Calculated properties

1. amorphous InGaZnO₄ generated with a cooling rate of 270 K/ps, O atom (bonded to 3 Ga; 2.98 Å from the defect) at an O vacancy holding one H (charge -1; as H on metal; the missing O was bonded to 1 In, 1 Ga and 2 Zn; nearest metals Ga at 1.9 Å, In at 2.2 Å, Zn at 2.2 Å, Zn at 2.7 Å and Zn at 3.6 Å): LAK on r2SCAN geometries (remark: such values missed their lab check; a learned potential made the glass; it may ionize in a larger cell; metals trap two of the electrons, and in HSE06 such forms are almost never as stable as charge +1) oxygen-17 quadrupolar coupling C_Q 4.61 MHz